crystal; symmetry; system; functional; remark; substitution energy E_sub [eV]
tetragonal InGaAl₂P₄; I-4, No. 82; Si substituting for Al (Si(Al)) (site 2 of 2), 1 out of 10; DFT (PBEsol); -; 1.8
tetragonal Li₈N₂Te; I4₁md, No. 109; P substituting for Te (P(Te)), 1 out of 4; DFT (PBEsol); -; 2.0
orthorhombic NiZnAl₄; Fddd, No. 70; Fe substituting for Al (Fe(Al)), 1 out of 16; DFT (PBEsol); -; 1.4
InPS2Se2; P1; Sn substituting for In, 1 in 6; hybrid DFT (HSE06); doubtful: it includes the strain energy of another functional's geometry; 1.6
orthorhombic Ti₂TaSi₆; C222, No. 21; Hf substituting for Ta (Hf(Ta)), 1 out of 4; DFT (r2SCAN); -; 0.4
tetragonal Mg₁₂RhIn₃; P4/mmm, No. 123; Pb substituting for In (Pb(In)) (site 2 of 2), 1 out of 6; optPBE-vdW; doubtful: it includes the strain energy of another functional's geometry; 0.1
In2GaTe2Se; C2; Cl substituting for Se, 1 in 5; r2SCAN+D3(BJ)-ATM+SOC; doubtful: it includes the strain energy of another functional's geometry; -0.4
tetragonal NbRu₃Si₂; P4/mmm, No. 123; Ta substituting for Nb (Ta(Nb)), 1 out of 4; hybrid DFT (HSE06); -; -0.2